{"formula": "MoReSe4", "sg": "P-6m2", "case": "external pressure of 6 GPa", "xc": "LDA", "density of states within about 0.2 eV of the Fermi level [states/eV per atom]": 0.489}